compound  space group  system  method  mean transverse normal strain [%]
wurtzite HgS  P63mc  -3.6% uniaxial strain along [11-20]  DFT (PBE)  1.247
InGaS₂  P-6m2  [0001] axis strained uniaxially by -3%  PBE+D3(BJ)  0.390
hexagonal ReB2  P63/mmc  -2% uniaxial strain along [1-100]  DFT (PBEsol)  0.339
HfZrO₄  P-4m2  [110] axis strained uniaxially by +1.6%  DFT (PBEsol)  -0.299